{"formula": "Sr2ScNbO6", "sg": "P4/mmm", "xc": "DFT (LDA)", "harmonic mean of the directional hole effective masses [m_e]": 1.492}